Computed values

formula & space group & functional & result & experiment \\
\hline
SrO & P-3m1 & r²SCAN & calculated band gap 3.66 eV & SrO (Fm-3m): band gap 5.8 eV \\
Ba$_2$CuSi & R3m & r2SCAN+rVV10 & volume 36.1 Å³ per atom & - \\
Sr$_3$Ir$_8$Ge$_7$Si(001) surface & Amm2 & BEEF-vdW, on RPBE's structures & adsorption energy of H by BEEF-vdW -0.23 eV; adsorption energy of CO by BEEF-vdW -0.09 eV; adsorption energy of H less that of CO by BEEF-vdW -0.14 eV & - \\
Ga3GeSe3 & R3m & r2SCAN+rVV10 & volume 24.0 Å³ per atom & - \\